hcp Ru [P63/mmc], (10-10) surface, 11.7 Å film; PW91; work function: 4.86 eV [lab value: work function = 4.6 eV (single crystal, (10-10) face, recommended from several methods)]
FePtNi [P3m1], (11-20) surface, 4.0 Å film; PBEsol; density of states within about 0.2 eV of the Fermi level: 1.136 states/eV per atom; spin polarisation near the Fermi level: -60.54 %; largest spin moment on one atom: 2.960 μB
CaCl2-type CaBr2 [Pnnm], (001) slab, thickness t = 10.8 Å; PBE+D3(BJ); calculated smallest direct gap: 4.303 eV
Mo3Te5Se, 2D form; PBEsol (remark: doubtful); ionization potential: 5.06 eV
TiN; PBEsol; lattice constant a: 4.204 Å; density: 5.529 g/cm³; mean distance to the nearest neighbour: 2.102 Å; shortest distance between two atoms: 2.102 Å [lab value: a = 4.24 Å (cubic, 298 K), density = 5.43 g/cm³ (theoretical (fully dense) value)]
Sr3Ca3Au2Hg2 [Amm2]; PBEsol; lattice constant a: 4.313 Å; lattice constant b: 11.80 Å; lattice constant c: 11.96 Å; density: 6.430 g/cm³; mean distance to the nearest neighbour: 3.167 Å; mean distance from Hg to its 9 nearest neighbours: 3.324 Å
PbGeSi4C4Sn2 [Cm]; PBEsol; volume: 16.9 Å³ per atom
Hf2TiCN2 [P3m1], (11-20) slab, thickness t = 9.5 Å; PBEsol; density of states within about 0.2 eV of the Fermi level: 0.393 states/eV per atom
MoW2O9 [Cmmm]; r2SCAN; volume: 14.9 Å³ per atom
η-AuSn4 [Ccce], (001) slab, thickness t = 10.0 Å; rev-vdW-DF2 (remark: doubtful: it includes the strain energy of another functional's geometry); surface energy: 0.62 J/m²
BiSbSe3 [R3m], 2D form, 2 monolayers; PBE+D3; calculated band gap: 0.38 eV
Sn3GeSe8 [P2/m], 2D form, 1 ML; MACE-MPA-0+D3(BJ) (machine-learned potential); energy of formation: -0.25 eV per atom
YRe2SiB [Cmcm]; PBE; volume: 16.1 Å³ per atom
HfSnS4 [P-3m1], neutral Hf-site vacancy (V_Hf), 24-atom host supercell; PBE+D3(BJ) (remark: doubtful: the moment doesn't fit the electron count, so bands are partly filled on this k-mesh); net spin moment of the cell: 1.449 μB; largest spin moment on one atom: 0.179 μB
HfZrTiN3 [Imm2], (010) surface, 6.7 Å film; PET-MAD-S 1.6 (machine-learned potential); surface energy: 1.42 J/m²
CsI [Fm-3m]; PET-OMat-S (machine-learned potential); bulk modulus: 8 GPa [lab value: CsI (CsCl structure, Pm-3m): bulk modulus = 11.89 GPa (ultrasonic)]
PtNiGeSi [Pmc21], (010) slab, thickness t = 11.8 Å; PBE (remark: doubtful: it includes the strain energy of another functional's geometry); surface energy: 1.72 J/m²
Ti2Sn2S4TeSe3, 2D form; r2SCAN+D3(BJ)-ATM; energy of formation: -0.80 eV per atom
NiRu3Al4 [Im-3m], Pt substituting for Ni, 1 in 4; LDA (remark: doubtful); density of states within about 0.4 eV of the Fermi level: 0.518 states/eV per atom
Ga3PAsSb [Imm2]; LDA; calculated widest gap near the Fermi level: 0.246 eV; calculated gap between filled and empty levels: 0.246 eV
CsRbPtCl3Br3 [R3m]; PBE (remark: doubtful); hole mass (harmonic mean over directions): 1.710 m_e
vacancy-ordered double perovskite Cs2PbCl6, (110) slab, thickness t = 3.8 Å; PBE; mean distance to the nearest neighbour: 2.790 Å; distance between the film's outermost nuclei: 3.586 Å; shortest distance between two atoms: 2.578 Å
SnCuO2, substitutional Ga on the Cu site (Ga_Cu) in a sheet, 11.1% Ga doping; PBE; work function: 4.72 eV
NiCoO2 [R-3m], (11-20) slab, thickness t = 8.3 Å; r2SCAN; density of states within about 0.2 eV of the Fermi level: 0.410 states/eV per atom